First-principles data

Formula  Symmetry  System  Method  Remark  Result
4H-silicon carbide  -  complex formed by Mg substituting for Si and a Si vacancy defect (Mg_Si–Vac_Si), 4H polytype, charge +1, spin 3/2, on the quasi-cubic site of Si and the quasi-cubic site of Si, about C1 symmetry, nucleus: Si with 4 C at 1.86 to 1.88 Å, 1.86 Å from the atom with the most spin  hybrid DFT (HSE06)  a state with opposed spins is lower; the ground state is unsure; the isotropic part lacks core polarization  isotropic ²⁹Si hyperfine coupling a 10.4 MHz; axial ²⁹Si hyperfine coupling b (A∥ = a + 2b) 0.47 MHz
gas-phase reaction CoI2 → CoI + I  -  -  a collision-limit estimate on CCSD(T)//PBE0-D3(BJ)  not checked against measurements; spin-orbit coupling is treated only roughly; a large T1 diagnostic  log10 of an upper bound on the high-pressure rate constant in s⁻¹ (200 °C) -16.8; log10 of an upper bound on the high-pressure rate constant in s⁻¹ (300 °C) -11.0; log10 of an upper bound on the high-pressure rate constant in s⁻¹ (400 °C) -7.0
reaction CH3NC(CH3)NCH* + O* → CH3NC(CH3)NC* + OH* on the Ru(10-15) surface  -  -  rev-vdW-DF2  not checked against measurements  reaction energy (each species adsorbed separately) -0.07 eV
non-crystalline In-Zn oxide of metal composition In:Zn = 1:3  -  O atom (neighbours Zn at 1.95 Å (which has 4 O), Zn at 2.13 Å (4 O), In at 2.18 Å (5 O), In at 2.30 Å (6 O); 2.21 Å from the defect) at an O vacancy (charge +2; the missing O was bonded to 1 In and 4 Zn; nearest metals Zn at 2.0 Å, Zn at 2.0 Å, In at 2.3 Å, Zn at 2.8 Å and Zn at 2.9 Å)  LAK on r²SCAN geometries  such values missed their lab check; a learned potential made the glass  quadrupole coupling C_Q of ¹⁷O 2.39 MHz; field-gradient asymmetry η 0.62
Si  Fd-3m  Bi on Si's site at the extrinsic stacking fault on (111), charge 0, with its carrier, as in a heavily doped crystal, relative to its site in the bulk  HSE06 on r²SCAN geometries (VASP)  not checked against measurements; the cell has little or no gap  site energy (1.2 Å from the fault's middle, in cubic stacking) -0.013 eV; site energy (2.0 Å from the fault's middle, in hexagonal stacking) -0.030 eV; site energy (4.3 Å from the fault's middle, in hexagonal stacking) -0.036 eV
aqueous oxidation of the Si-As bond of Si(OH)3-AsH2 (a cluster model of arsenic-doped silicon) by peracetic acid  -  reactants plus 3 explicit H2O, etchant conc. 1 M, multistep oxidative route  r²SCAN-D4/SMD//B3LYP-D4  this method missed its lab check  Gibbs energy of the reactant complex relative to the separated reactants (25 °C) 16.8 kJ/mol; Gibbs energy of the first transition state relative to the separated reactants (As-O forms and O-O breaks, 25 °C) 39.8 kJ/mol; Gibbs energy of the first intermediate relative to the separated reactants (with the bond whole after the oxidant has split, 25 °C) -255.0 kJ/mol; Gibbs energy of the second transition state relative to the separated reactants (Si-O forms, 25 °C) -228.7 kJ/mol; Gibbs energy of the second intermediate relative to the separated reactants (adduct after the oxidant has split, 25 °C) -243.7 kJ/mol; Gibbs energy of the third transition state relative to the separated reactants (Si-As breaks, 25 °C) -238.3 kJ/mol
RhCl(CO)(ads) on O-precovered Rh(111) with an O areal density of 7.9 × 10^14 cm⁻²  -  simulation cell of 1.01 nm² in the surface plane  rev-vdW-DF2  the layer rearranges into a higher form than its reference, and a lower one may exist; the search may have missed a lower arrangement of the layer  net Bader charge on the adsorbate -0.16 e; work function change on adsorption -0.30 eV; highest harmonic wavenumber of the adsorbate 1862 cm-1
system of two uncharged Se atoms in free space  -  state: lowest found, energy reference: free atoms  scalar-relativistic PBE0  not checked against measurements  interaction energy (2 Å apart) -3.305 eV